Simulation summary

formula, symmetry, case, method, computed min. direct gap [eV], expt.
monoclinic indium digermanate, -, under 2.5 GPa pressure, revPBE+D3(BJ), 1.982, In2Ge2O7 (C2/m) at ambient pressure: band gap = 4.43 eV
orthorhombic Tl2Au2SnS4, Ibam, -, DFT (PBEsol), 1.136, -
hexagonal rubidium magnesium trifluoride, P63/mmc, under biaxial strain of -1.2% in the (0001) plane, PBE0@PBE, 10.18, -
hexagonal octalithium silicate, P63cm, "[11-20], [1-100] shear strain component = +4.5%", DFT (PBEsol), 4.491, -